First-principles data

Within DFT-r2SCAN, a (11-20)-oriented surface of BaSr2Cu intermetallic (#166) (t_film = 8.7 Å) is found to have a work function of 2.43 eV. A neutral P-site vacancy in CaPt4P2 (calcium platinum phosphide) (#136) (28-atom supercell, referenced to the pure elements) was studied in DFT-PBEsol, where its defect formation energy equals 1.90 eV.